Simulation summary

* tetragonal KNaSmTaO5 (space group P4/nmm), Ag_Na defect, 1 in 4: HSE06 net μ_spin per cell 20 μB, maximum site-projected spin moment 4.937 μB